{"compound": "BiNiO5As", "space_group": "P-1", "method": "r²SCAN+U", "magnetization M [μB per atom]": 0.00}
{"compound": "Mo7O43P12", "space_group": "P1", "method": "r²SCAN+U", "remark": "the magnetic order is undecided", "magnetization M [μB per atom]": 0.00}